Computed values

crystal, symmetry, case, method, residual (zero-temperature) resistivity [μΩ-cm], residual resistivity per unit defect concentration [μΩ cm per % of sites]
W (tungsten), Im-3m, "random substitution of tungsten by iridium, 3.0 per 100 lattice sites, atoms at rest, averaged over directions", LDA + Kubo-Greenwood on PBEsol geometries, 15.1, 5.0
Cu (copper), Fm-3m, "random substitution of copper by iodine, 2.9 per 100 lattice sites, atoms at rest, averaged over directions", LDA + Kubo-Greenwood on PBEsol geometries, 21.5, 7.5